Simulation summary

Crystal & Space group & Functional & Remark & Mixing enthalpy with respect to P3m1 Pd$_3$AgCu$_4$In$_4$ and P3m1 Pd$_3$AgAu$_4$In$_4$ [meV atom⁻¹] \\
\hline
Pd3AgCu2Au2In4 & P3m1 & PBEsol & doubtful: the cell and its end members may not have kept one structure & -10.52 \\